1. Ni4BPb in P4/mmm: PBEsol (remark: without LO-TO splitting) highest Γ-point phonon frequency 519 cm-1